First-principles data

SrPdIn (Pnma, #62) by DFT (LDA) -> density of electronic states g(E) within roughly 0.4 eV on either side of the Fermi level 0.519 states/eV per atom
Bi3PS3 (P21/m), (010) surface, 6.1 Å film by DFT-PBEsol -> vacuum work function 4.68 eV
Ga2GeBi (I-42d) by DFT-r2SCAN -> density of electronic states g(E) within roughly 0.4 eV on either side of the Fermi level 0.466 states/eV per atom
ScCoFeGe2(100) (I-4m2, #119), 3.9 Å thick layer by DFT-PBEsol -> magnetic moment 0.41 μB per atom